Calculations on orthorhombic SnAuSb₂ (Cmmm, orthorhombic) (external pressure of 1 GPa) with r2SCAN meta-GGA yield a density of states within about 0.2 eV of the Fermi energy of 0.425 states/eV per atom and a ⟨vF⟩ of 9.769 10⁵ m/s.
Calculations on monoclinic AgBaI₂Br (C2, monoclinic) with vdW-DF3-opt2 (remark: doubtful: it includes the strain energy of another functional's geometry) yield an E_f of -1.5 eV atom⁻¹.
Calculations on tetragonal Ti₂NbHfN₄ (I4/mmm, tetragonal) with DFT-LDA (remark: doubtful: it includes the strain energy of another functional's geometry) yield an E_f of -1.9 eV atom⁻¹.
Calculations on monoclinic GaSeI (P2₁/m, monoclinic) with rVV10 yield an average volume per atom of 32 Å³/atom.
With PET-OMat-S (machine-learned potential), we obtain for tetragonal InHfMg₂ (P4/mmm, tetragonal) a lowest optical-branch frequency at the BZ center (negative for an imaginary mode) of 116.1 cm-1.
Calculations on orthorhombic Al₅Mo₃ (Fmm2, orthorhombic) (at the lattice parameters of Ti₃Al₅) with HSEsol yield a computed band gap of 0.0 eV.
With DFT (PBEsol), we obtain for tetragonal LaZn₄ (I4/mmm, tetragonal) (remark: doubtful) a free-carrier plasma energy in the ab plane of 4.582 eV and an unscreened plasma frequency along c of 5.583 eV.
Calculations on monoclinic LaBS₃ (C2/m, monoclinic) with r2SCAN meta-GGA (remark: doubtful: two programs disagree under PBEsol) yield an average electron effective mass of 0.80 mₑ.